Simulation summary

Compound; Space group; Case; Functional; Result
(11-20) rhombohedral Mg-La-Sc-Pd compound MgLaSc2Pd4 surface; R-3m; 4.6 Å thick; HSE06; density of states N(E) averaged over approximately E_F ± 0.2 eV 0.587 states/eV per atom
(100) monoclinic Ir-Co compound IrCo2 surface; C2/m; 8.9 Å thick; LDA; computed energy gap 0.00 eV
monoclinic tantalum vanadium carbide (TaV5C4); C2/m; -; MACE-MPA-0 (machine-learned potential); bulk modulus K 247 GPa
hafnium silicide (Hf3Si2); -; thin film exposing the (101) face, ~8 Å thick; HSE06; work function Φ 3.75 eV
inverse Heusler Fe2CoAl; -; -; PBEsol; magnetization M 1.21 μB per atom
rhombohedral LaGaO3; R-3c; tantalum dopant on a lanthanum site, on 1 of 8 sublattice sites; r²SCAN; "unit cell dimension a 5.512 Å; length of lattice vector c 13.41 Å; average distance from the impurity site to the 3 nearest atoms 2.164 Å; change in cell volume per atom -0.280 %"
tetragonal calcium platinum zinc phosphide (Ca2Pt7ZnP3); I-4m2; gold dopant on a platinum site (site 1 of 4), on 1 of 14 sublattice sites; MS1; density of states N(E) averaged over approximately E_F ± 0.4 eV 0.309 states/eV per atom
CsBaIrH6; F-43m; Sn substituting for Ir, 1 in 8; HSE06+SOC; "computed largest gap near E_F 2.934 eV; computed energy separation between the highest filled and lowest empty states 0.558 eV; total spin moment per cell 0.991 μB; largest on-site spin moment 0.031 μB"